Calculated properties

formula & symmetry & theory & lowest q = 0 optical phonon frequency ν$_{opt}$ (minus sign if imaginary) [cm⁻¹] \\
\hline
BaRu2BiP & I4mm & PET-OMAD-S (machine-learned potential) & 91.27 \\